{"formula": "monoclinic La₃PtCu(010) surface", "sg": "C2/m", "case": "4.0 Å slab", "xc": "PBEsol", "electronic density of states near the Fermi level (within about 0.2 eV) [states/eV per atom]": 1.388}
{"formula": "Ni3AgAl4", "sg": "P4/mmm", "case": "(110) surface, 4.1 Å film", "xc": "r2SCAN+rVV10", "remark": "doubtful", "electronic density of states near the Fermi level (within about 0.2 eV) [states/eV per atom]": 0.432}
{"formula": "Ti3InS6", "sg": "R-3", "case": "(11-20) surface, 11.6 Å film", "xc": "TM", "electronic density of states near the Fermi level (within about 0.2 eV) [states/eV per atom]": 0.399}
{"formula": "cubic YAuAgIn(110) surface", "sg": "F4̄3m", "case": "9.7 Å slab", "xc": "PBEsol", "electronic density of states near the Fermi level (within about 0.2 eV) [states/eV per atom]": 0.562}